Simulation summary

A Cl–C defect pair (ClC–CSi) in 4H-silicon carbide (hk configuration, C(h) and Si(k) sites, total magnetic moment 0 μ_B for q = +1 and 1 μ_B for q = 0) was studied in DD-r²SCAN, where its (0/+) defect level above the top of the valence band equals 2.72 eV and its (0/+) defect level below the bottom of the conduction band equals 0.78 eV. an excess Ir atom in non-crystalline Si₂N₂O (lowest-energy site per supercell, averaged over supercells) was studied in PBEsol on r²SCAN geometries (remark: not checked against measurements; a learned potential made the glass; the guest binds to a flaw of the glass in some cells; inside a band), where its (2+/3+) defect level above the top of the valence band equals -0.90 eV. A Sn-for-La substitution (SnLa) in A-lanthana (net magnetization 0 μB (q = +1), 1 μB (q = 0), metastable geometry for q = +1) was studied in HISS (remark: one charge is never the lowest (negative U); this method missed its lab check), where its (0/+) defect level above the top of the valence band equals 3.47 eV and its (0/+) defect level below the bottom of the conduction band equals 2.42 eV. Within DD-RSH-CAM, a Nb-for-Al substitution (NbAl) in yttrium aluminum garnet (Y₃Al₅O₁₂) (substitutional site 16a, coordination number 6 with O ligands, mean bond length at the site 1.92 Å) (remark: less sure for a partly filled d or f shell; the host's gap may be too wide) is found to have a (+/2+) defect level above the top of the valence band of 4.75 eV, a (+/2+) defect level below the bottom of the conduction band of 3.33 eV, a (0/+) defect level above the top of the valence band of 5.89 eV, a (0/+) defect level below the bottom of the conduction band of 2.19 eV, a (−/0) defect level above the top of the valence band of 6.94 eV and a (−/0) defect level below the bottom of the conduction band of 1.14 eV. Co on Ga's site in Ga3AlP4 in P-43m (an ordered alloy) was studied in r²SCAN with HSE06 band edges (remark: less sure for a partly filled d or f shell; a charge may not be stable; this method missed its lab check), where its (2−/−) defect level above the top of the valence band equals 2.15 eV and its (2−/−) defect level below the bottom of the conduction band equals 0.14 eV. Au on Si's site next to S on Si's site in diamond cubic Si in Fd-3m (net spin 2 μB at charge +1 and 1 μB at charge 0) was studied in DD-r²SCAN (remark: the spin is unsure), where its (0/+) defect level above the top of the valence band equals 0.52 eV and its (0/+) defect level below the bottom of the conduction band equals 0.63 eV. Within r²SCAN+rVV10 with spin–orbit coupling, substrate-free 1L 2H-MoTe₂ with one Sc adatom (remark: such values missed their lab check) is found to have a (+/2+) defect level above the top of the valence band of -0.20 eV, a (+/2+) defect level below the bottom of the conduction band of 1.24 eV and a Fermi-level position of the +2/+1 charge-state transition, with the vacuum level as zero of -5.14 eV. As measured, GaAs (F-43m) has a defect level above the valence band of 0.238 eV (single crystal, for Ag, acceptor) and a defect level above the valence band of 0.23 eV (for Ag, acceptor, substitutional, DLTS). Within r²SCAN, an Ag-for-Ga substitution (AgGa) in gallium(III) arsenide (GaAs) (net magnetization 2 μB (q = 0), 1 μB (q = -1)) (remark: this method missed its lab check) is found to have a (−/0) defect level above the top of the valence band of 0.23 eV and a (−/0) defect level below the bottom of the conduction band of 0.73 eV. A Si-for-P substitution (SiP) in ordered Ga₀.₂₅Al₀.₇₅P in P-43m (chemically ordered alloy) was studied in HSE (remark: not checked against measurements), where its (0/+) defect level above the top of the valence band equals 0.18 eV, its (0/+) defect level below the bottom of the conduction band equals 2.13 eV, its (−/0) defect level above the top of the valence band equals 0.64 eV and its (−/0) defect level below the bottom of the conduction band equals 1.66 eV. Within DD-r²SCAN, a N–F defect pair (NO–FO) in zircon-type ZrSiO₄ (ground-state configuration in each charge state) (remark: its two charges lie on unlike sites or axes; not checked against measurements) is found to have a (0/+) defect level above the top of the valence band of 2.87 eV, a pressure coefficient of ε(+1/0) − E_V of -5 meV/GPa and a rate of change with pressure of E_C − E_T for the (+1/0) level of 31 meV/GPa. A B-for-As substitution (BAs) in ordered AlSb₀.₇₅As₀.₂₅ in P-43m (chemically ordered alloy) was studied in HSE (remark: spin-orbit coupling matters here, and is left out; may be too deep), where its (2−/−) defect level above the top of the valence band equals 0.46 eV and its (2−/−) defect level below the bottom of the conduction band equals 0.97 eV. Within DD-RSH-CAM, an O interstitial (Oᵢ) in α-arsenic selenide (remark: a lower state may be missing; the guest may have taken a host atom's site; this method missed its lab check) is found to have a (0/2+) defect level above the top of the valence band of 0.44 eV and a (0/2+) defect level below the bottom of the conduction band of 1.72 eV. Within HISS, an Os-for-Sn substitution (OsSn) in rutile stannic oxide in P4₂/mnm (net magnetization 2 μB (q = +2), 3 μB (q = +1), metastable geometry for q = +2) (remark: this method missed its lab check) is found to have a (+/2+) defect level above the top of the valence band of 0.99 eV and a (+/2+) defect level below the bottom of the conduction band of 3.06 eV. A Tc-for-Si substitution (TcSi) in alpha-quartz silicon dioxide in P3₂21 (net magnetization 1 μB (q = +2), 2 μB (q = +1)) was studied in HISS (remark: this method missed its lab check), where its (+/2+) defect level above the top of the valence band equals 0.93 eV and its (+/2+) defect level below the bottom of the conduction band equals 8.04 eV. Ga on Hf's site next to a vacancy of O in HfZrO4 in Pc (on the O site with 2 Hf + 1 Zr neighbours at a mean 2.11 Å, net spin 0 μB at charge -1 and 1 μB at charge -2) was studied in HSE, where its (2−/−) defect level above the top of the valence band equals 5.12 eV and its (2−/−) defect level below the bottom of the conduction band equals 0.50 eV. A Sn-for-Zn substitution (SnZn) in zinc telluride (ZnTe) (net magnetization 1 μB (q = +1), 0 μB (q = 0)) was studied in DD-r²SCAN, where its (0/+) defect level above the top of the valence band equals 1.15 eV and its (0/+) defect level below the bottom of the conduction band equals 1.34 eV.